Computed values

r²SCAN run on tetragonal Ca₅Ag₂Bi (105) [#140] finished: surface energy = 0.61 J/m²
r2SCAN+rVV10 run on tetragonal CaY₂Ge₄O₁₂ (110) [#125] (remark: may be polar) finished: surface energy = 1.71 J/m²
r²SCAN run on La2Sn2O7 [P-1], (101) surface finished: surface energy = 0.86 J/m²
r2SCAN+rVV10 run on half-Heusler TiPdSn (311) (remark: may be polar) finished: surface energy = 1.90 J/m²
r2SCAN+rVV10 run on orthorhombic Pb(BF₄)Cl (121) [#31] finished: surface energy = 0.38 J/m²
r2SCAN+rVV10 run on orthorhombic Zr₂CuGe₄ (170) [#63] finished: surface energy = 1.68 J/m²
r2SCAN+rVV10 run on orthorhombic TlScO₂ (001) [#59] finished: surface energy = 0.22 J/m²
r2SCAN+rVV10 run on trigonal Sn₄SbTe₇ (0001) [#164] finished: surface energy = 0.18 J/m²